Compound & Case & Theory & Remark & Result \\
\hline
organosilicate glass (SiCOH) with CH2 as a quarter of its bridges (modelled as Si32C16O48H32) & reaction Si-C + CH3OH → Si-OCH3 + H-C of one molecule with one Si-C bond, at one 1.86 Å bond picked for a low transition state, with the attacked Si bonded to 3 O and 1 C, and the leaving C to 2 H and 2 Si at angles of 110°, 110° and 112° to the bond & transition-state theory on r²SCAN+rVV10 & not checked against measurements; the glass is a bond-switching model; may be several orders of magnitude too high; no tunnelling or back reaction & log10 rate coefficient (s⁻¹, molecule already at the bond, 25 °C) -15.0; log₁₀ of the pseudo-first-order rate constant per bond in s⁻¹, in equilibrium with gas at 1 bar and 25 °C -15.8 \\
outward diffusion of O at the N-terminated ε-TaN(10-11) surface & 1.2 O atoms/nm², from the most stable subsurface site within 2.15 Å of the surface to the most stable surface site & RPBE + harmonic transition-state theory on rescaled rev-vdW-DF2 geometries and vibrations & not checked against measurements; metastable, as a structure with a displaced host atom lies lower & log₁₀ k (T = 200 °C, k in s⁻¹) 12.8; log₁₀ k (T = 300 °C, k in s⁻¹) 12.9; log₁₀ k (T = 400 °C, k in s⁻¹) 12.9 \\
outward transport of oxygen atoms at the ZrSi$_2$ (021) facet terminated by silicon & a, b, c with c < a < b, 4.9 atoms of O per nm² adsorbed (3 per cell), weakest-bound atom's move from its most favourable site 2.58–5.16 Å below the surface to its most favourable site at most 2.58 Å below, the others remaining on the surface & BEEF-vdW + harmonic transition-state theory on rescaled rev-vdW-DF2 geometries and vibrations & not checked against measurements & log₁₀ k (T = 200 °C, k in s⁻¹) 7.6; log₁₀ k (T = 300 °C, k in s⁻¹) 8.6; log₁₀ k (T = 400 °C, k in s⁻¹) 9.2 \\
Si-rich a-SiN:H with 13 at.% H (Si$_{52}$N$_{56}$H$_{16}$ model) & reaction Si-Si + H2 → Si-H + H-Si of one molecule with one Si-Si bond, for cleavage of one 2.6 Å bond chosen for its low TS energy, with attack on Si bound to 2 N and 2 Si, the leaving-group Si joined to 1 N and 3 Si at 109°, 112° and 126° to the cleaved bond & transition-state theory on r²SCAN+rVV10 & not checked against measurements; the glass is a bond-switching model; other bonds change too; may be several orders of magnitude too high; no tunnelling or back reaction & log10 rate coefficient (s⁻¹, molecule already at the bond, 25 °C) -13.8; log₁₀ of the pseudo-first-order rate constant per bond in s⁻¹, in equilibrium with gas at 1 bar and 25 °C -16.9 \\
outward C diffusion step at the TiSi(210) surface terminated by Si and Ti & axes b < c < a, 1.0 C atoms/nm², from its most stable site up to 2.15 Å deep to that on the surface & BEEF-vdW + harmonic transition-state theory on rescaled rev-vdW-DF2 geometries and vibrations & not checked against measurements; a host atom moved far off its site & log₁₀ k (T = 200 °C, k in s⁻¹) 3.3; log₁₀ k (T = 300 °C, k in s⁻¹) 5.0; log₁₀ k (T = 400 °C, k in s⁻¹) 6.1 \\
In$_2$O$_3$ glass & reaction In-O + NH3 → In-NH2 + H-O of one molecule with one In-O bond, one 2.15 Å In–O bond selected for low product energy, attacked In with 6 O neighbours, leaving O with 4 In neighbours at 95°, 103° and 124° to the bond & transition-state theory on r²SCAN+rVV10 & not checked against measurements; a learned potential made the glass; other bonds change too; may be several orders of magnitude too high; the search is unsure in glasses with a metal; leaves out any barrier to the bond's final parting; no tunnelling or back reaction & log10 rate coefficient (s⁻¹, molecule already at the bond, 25 °C) 0.2; log₁₀ of the pseudo-first-order rate constant per bond in s⁻¹, in equilibrium with gas at 1 bar and 25 °C -24.1 \\
in-diffusion of H at ferromagnetic Ni(100) & from the most stable adsorbed state of H to its most stable absorbed state at depth ≤ 2.15 Å, at 1.8 atoms/nm², tunneling ignored & BEEF-vdW + harmonic transition-state theory on rescaled rev-vdW-DF2 geometries and vibrations & the same calculation in rev-vdW-DF2 missed its lab check & log₁₀ k (T = 200 °C, k in s⁻¹) 1.7; log₁₀ k (T = 300 °C, k in s⁻¹) 3.7; log₁₀ k (T = 400 °C, k in s⁻¹) 5.0 \\
near-surface diffusion of atomic O into the Ru(0001) slab & weakest-bound atom of a 10.5 atoms/nm² O adlayer (6 per supercell), from its preferred adsorption site to its preferred subsurface site in the top 2.15 Å, others still adsorbed & rev-vdW-DF2 + harmonic transition-state theory & not checked against measurements & log₁₀ k (T = 200 °C, k in s⁻¹) -28.4; log₁₀ k (T = 300 °C, k in s⁻¹) -21.2; log₁₀ k (T = 400 °C, k in s⁻¹) -16.1 \\